Calculated properties

amorphous Zn0.72Al0.18Sn0.1O1.19 by r2SCAN+rVV10 (remark: a learned potential made the glass) -> mass density ρm 5.173 g cm⁻³, modulus of elasticity in tension 99.2 GPa, average cation CN 4.35, mean bond length ⟨d⟩ 1.960 angstrom, ΔEf -1.91 eV/atom
a-Hf0.75Al0.25OxNy (N/(N+O) = 0.25) by r2SCAN+rVV10 (remark: a learned potential made the glass) -> mass density ρm 8.640 g cm⁻³, modulus of elasticity in tension 170 GPa, average cation CN 5.71, mean bond length ⟨d⟩ 2.065 angstrom, ΔEf -3.08 eV/atom
amorphous Cu44Zr29Ni16B11 by DFT (r2SCAN) (remark: a learned potential made the glass) -> mass density ρm 7.689 g cm⁻³, mean coordination number (MCN) 11.6, mean bond length ⟨d⟩ 2.680 angstrom, ΔEf -0.158 eV/atom
amorphous Si79K21 oxide by r2SCAN+rVV10 (remark: a learned potential made the glass) -> mass density ρm 2.301 g cm⁻³, modulus of elasticity in tension 53.7 GPa, average cation CN 4.66, mean bond length ⟨d⟩ 2.042 angstrom, ΔEf -2.90 eV/atom
amorphous Ni0.63Y0.24Nb0.13 by DFT (r2SCAN) (remark: a learned potential made the glass) -> mass density ρm 7.393 g cm⁻³, mean bond length ⟨d⟩ 2.789 angstrom, ΔEf -0.206 eV/atom
amorphous hafnium lanthanum oxynitride (Hf0.91La0.09O0.82N0.757) by r2SCAN+rVV10 (remark: a learned potential made the glass) -> mass density ρm 9.769 g cm⁻³, modulus of elasticity in tension 158 GPa, average cation CN 6.06, mean bond length ⟨d⟩ 2.180 angstrom, ΔEf -2.74 eV/atom
amorphous Fe0.78B0.15Zr0.07 by DFT (r2SCAN) (remark: a learned potential made the glass) -> mass density ρm 7.342 g cm⁻³, mean coordination number (MCN) 12.2, mean bond length ⟨d⟩ 2.549 angstrom, ΔEf 0.0211 eV/atom
amorphous Hf0.73Si0.27Ox by r2SCAN+rVV10 (remark: a learned potential made the glass) -> mass density ρm 7.466 g cm⁻³, modulus of elasticity in tension 118 GPa, average cation CN 5.68, mean bond length ⟨d⟩ 2.012 angstrom, ΔEf -3.49 eV/atom
amorphous silicon boron calcium oxynitride (Si0.57B0.3Ca0.13O0.655N0.71) by r2SCAN+rVV10 (remark: a learned potential made the glass) -> mass density ρm 2.603 g cm⁻³, modulus of elasticity in tension 116 GPa, average cation CN 3.96, mean bond length ⟨d⟩ 1.800 angstrom, ΔEf -1.89 eV/atom
amorphous Al0.4Hf0.38Y0.22O1.69 by r2SCAN+rVV10 (remark: a learned potential made the glass) -> mass density ρm 6.415 g cm⁻³, modulus of elasticity in tension 146 GPa, average cation CN 5.78, mean bond length ⟨d⟩ 2.070 angstrom, ΔEf -3.58 eV/atom
amorphous Ti50Si24La13Nb13 oxide by r2SCAN+rVV10 (remark: a learned potential made the glass) -> mass density ρm 4.051 g cm⁻³, modulus of elasticity in tension 90.9 GPa, average cation CN 5.43, mean bond length ⟨d⟩ 1.990 angstrom, ΔEf -3.22 eV/atom
amorphous Hf0.59Si0.3Al0.11O1.95 by r2SCAN+rVV10 (remark: a learned potential made the glass) -> mass density ρm 6.436 g cm⁻³, modulus of elasticity in tension 107 GPa, average cation CN 5.31, mean bond length ⟨d⟩ 1.962 angstrom, ΔEf -3.39 eV/atom
amorphous Al0.38Hf0.3La0.19Mg0.13O1.58 by r2SCAN+rVV10 (remark: a learned potential made the glass) -> mass density ρm 5.948 g cm⁻³, modulus of elasticity in tension 117 GPa, average cation CN 5.44, mean bond length ⟨d⟩ 2.093 angstrom, ΔEf -3.47 eV/atom
amorphous Zr0.89Al0.11O1.94 by r2SCAN+rVV10 (remark: a learned potential made the glass) -> mass density ρm 5.281 g cm⁻³, modulus of elasticity in tension 130 GPa, average cation CN 6.30, mean bond length ⟨d⟩ 2.106 angstrom, ΔEf -3.62 eV/atom
amorphous Fe65B27Ta8 by DFT (r2SCAN) (remark: a learned potential made the glass) -> mass density ρm 8.506 g cm⁻³, mean coordination number (MCN) 12.1, mean bond length ⟨d⟩ 2.463 angstrom, ΔEf -0.0250 eV/atom
amorphous La61Al39 oxynitride with 49% N by r2SCAN+rVV10 (remark: a learned potential made the glass) -> mass density ρm 5.362 g cm⁻³, modulus of elasticity in tension 91.7 GPa, average cation CN 5.21, mean bond length ⟨d⟩ 2.309 angstrom, ΔEf -2.45 eV/atom
amorphous Ti56Al44 oxide by r2SCAN+rVV10 (remark: a learned potential made the glass) -> mass density ρm 3.622 g cm⁻³, modulus of elasticity in tension 142 GPa, average cation CN 5.19, mean bond length ⟨d⟩ 1.895 angstrom, ΔEf -3.26 eV/atom
amorphous As31Sb29Se40 by r2SCAN+rVV10 (remark: a learned potential made the glass) -> mass density ρm 5.100 g cm⁻³, modulus of elasticity in tension 20.0 GPa, mean coordination number (MCN) 2.65, mean bond length ⟨d⟩ 2.592 angstrom, ΔEf -0.0556 eV/atom
amorphous lanthanum aluminum zirconium oxynitride (La0.51Al0.34Zr0.15O1.225N0.233) by r2SCAN+rVV10 (remark: a learned potential made the glass) -> mass density ρm 5.254 g cm⁻³, modulus of elasticity in tension 97.9 GPa, average cation CN 5.63, mean bond length ⟨d⟩ 2.270 angstrom, ΔEf -3.20 eV/atom
amorphous Zr0.51N0.39Ni0.1 by DFT (r2SCAN) (remark: a learned potential made the glass) -> mass density ρm 6.566 g cm⁻³, mean coordination number (MCN) 9.41, mean bond length ⟨d⟩ 2.712 angstrom, ΔEf -1.25 eV/atom
amorphous Fe52Co28P20 by DFT (r2SCAN) (remark: a learned potential made the glass) -> mass density ρm 7.447 g cm⁻³, mean coordination number (MCN) 12.2, mean bond length ⟨d⟩ 2.536 angstrom, ΔEf -0.132 eV/atom
amorphous Si0.81Sr0.19O1.81 by r2SCAN+rVV10 (remark: a learned potential made the glass) -> mass density ρm 2.789 g cm⁻³, modulus of elasticity in tension 64.6 GPa, average cation CN 4.50, mean bond length ⟨d⟩ 1.904 angstrom, ΔEf -3.05 eV/atom
amorphous Sn0.62In0.27Ga0.06Si0.05O1.84 by r2SCAN+rVV10 (remark: a learned potential made the glass) -> mass density ρm 6.380 g cm⁻³, modulus of elasticity in tension 111 GPa, average cation CN 5.72, mean bond length ⟨d⟩ 2.069 angstrom, ΔEf -1.82 eV/atom
amorphous Hf70Al30 oxynitride with 32% N by r2SCAN+rVV10 (remark: a learned potential made the glass) -> mass density ρm 8.340 g cm⁻³, modulus of elasticity in tension 166 GPa, average cation CN 5.58, mean bond length ⟨d⟩ 2.061 angstrom, ΔEf -2.90 eV/atom